Simulation summary

Task: estimate the r²SCAN+rVV10 result for CsY30N30 [C2/m].
Answer: atomic volume 15 Å^3/atom